DFT results

Crystal & System & Method & Remark & ¹⁷O quadrupolar coupling constant C_Q [MHz] & Asymmetry parameter of the nuclear quadrupole interaction \\
\hline
amorphous InGaZnO4 of low density (4.75 g/cm³) & O atom (bonded to 1 In and 2 Zn; 3.27 Å from the defect) at an O vacancy holding one H (charge +1; as H on metal; the missing O was bonded to 2 In and 1 Ga; nearest metals Ga at 1.9 Å, In at 2.4 Å, In at 2.9 Å, Zn at 3.3 Å and Zn at 4.0 Å) & r²SCAN & such values missed their lab check; a learned potential made the glass & 5.82 & 0.37 \\